DFT results

Crystal  System  Functional  Remark  Result
Mo(110) with a (2×1) overlayer of 0.5 ML O in threefold hollow sites  reaction [C4H9S]* + Hf(NMe2)4 → NMe2* + [C4H9S]Hf(NMe2)3 (Hf(NMe2)4 = tetrakis(dimethylamido)hafnium) at a full inhibitor layer of butanethiol (bound by BuSH → C4H9S* + ½ H2; 5.0 per nm²), less one molecule per cell,, supercell area 1.82 nm², p_gas = 10 Pa  transition-state theory on r²SCAN+rVV10  not checked against measurements; a higher saddle may lie on the way; an inhibitor lifts off the surface, over an unknown barrier; from a constrained structure, not a true saddle; the reference layer relaxed to a lower form; the separated products may be too high; with estimated vibrations  common logarithm of the net per-site reaction rate in s⁻¹ at 150 °C, competition from other reactions ignored -38.1; common logarithm of the net per-site reaction rate in s⁻¹ at 250 °C, competition from other reactions ignored -32.3; common logarithm of the net per-site reaction rate in s⁻¹ at 350 °C, competition from other reactions ignored -28.3
fluorine-functionalized amorphous HfO₂ at a coverage of 6.7 F/nm²  reaction [C6H6N]H* + Ru(EtCp)2 → [C6H6N]Ru(EtCp)* + EtCpH (Ru(EtCp)2 = bis(ethylcyclopentadienyl)ruthenium) at a full inhibitor layer of aniline (bound by aniline → aniline*; 3.3 per nm²), less one molecule per cell,, supercell area 1.19 nm², p_gas = 10 Pa  transition-state theory on r²SCAN+rVV10  not checked against measurements; an unconfirmed saddle; one patch of a glass that a learned potential made; other bonds change too; the slab has a lower form; with estimated vibrations  Arrhenius activation energy of the reaction from the adsorbed state at 250 °C 3.08 eV; log10 of the prefactor of the reaction from the adsorbed state in s⁻¹ at 250 °C 13.3; log10(k/s⁻¹) from the adsorbed state at 250 °C -16.4; log10(k_rev/s⁻¹) at 250 °C 3.9; log10 of the reaction probability per impingement at T = 250 °C -25.2